Computed values

r2SCAN+rVV10 with HSE06 band edges predicts that R-3m Ca2PI(10-14) on F-43m CdS(110) has a valence band offset of Ca2PI with respect to CdS of 0.678 eV and a conduction band offset of Ca2PI with respect to CdS of 0.893 eV.

r2SCAN+rVV10 predicts that a tantalum triselenide (001)/YZn(110) junction has a work of separation W_sep of 1.96 J/m2, a shortest nearest-neighbor distance across the interface of 2.56 Å and a Φ(TaSe3) − Φ(YZn) of 1.95 eV.

r2SCAN+rVV10 gives a palladium(111)/silica(101) (P41212) junction a shortest nearest-neighbor distance across the interface of 2.16 Å and an interfacial dipole of -2.40 eV.

DFT (r2SCAN) predicts that AlTi on top of a-SiO2 (remark: a learned potential made the glass) has an effective work function of 4.08 eV, a vacuum work function of the electrode cleaved from the insulator of 4.02 eV and an unrelaxed W_sep of 1.28 J/m2.

r2SCAN+rVV10 predicts that a lanthanum lutetium oxide (001)/cesium oxide (10-14) junction has a work of separation W_sep of 0.771 J/m2, a shortest nearest-neighbor distance across the interface of 2.18 Å and an interfacial dipole of 2.60 eV.

r2SCAN+rVV10 gives a hexagonal gallium nitride (11-20)/ScAl3N4(010) [wurtzite (11-20)] junction a work of separation W_sep of 4.33 J/m2, a shortest nearest-neighbor distance across the interface of 1.89 Å and an interfacial dipole of 1.28 eV.

r2SCAN+rVV10 predicts that P63/mmc GaS(0001) on R-3m Bi2Te2S(0001) has a work of separation W_sep of 0.209 J/m2, a shortest nearest-neighbor distance across the interface of 3.67 Å and an interfacial dipole of -0.00332 eV.

r2SCAN+rVV10 predicts that P4/mbm Ta3B2(100) on P3121 Te(10-10) (remark: this method failed a lab check: work of separation) has a work of separation W_sep of 3.27 J/m2.

DFT (r2SCAN) gives La on GaP(110) a γ_int of -3.41 J/m2.

r2SCAN+rVV10 gives F-43m CdS(110) on Pnnm OsSb2(010) a work of separation W_sep of 0.986 J/m2, a shortest nearest-neighbor distance across the interface of 2.55 Å and an interfacial dipole of 0.0700 eV.

DFT (r2SCAN) predicts that amorphous SiO2/HfO2 with an oxide layer of 75% Mg and 25% Sc (remark: a learned potential made the glass) has a V_t shift of -0.385 V, a thickness increment Δt of 1.62 Å and a formation energy E_f per cation (crystalline oxide reference) of 0.106 eV.

r2SCAN+rVV10 predicts that Pbca HfO2(001) on P4/nmm BaHBr(001) has a work of separation W_sep of 0.763 J/m2, a shortest nearest-neighbor distance across the interface of 2.77 Å and an interfacial dipole of 0.573 eV.